A W_C center in Si2CN4 (Aea2) was studied in DD-RSH-CAM (remark: a further charge may be stable), where its highest stable charge q equals 2 e.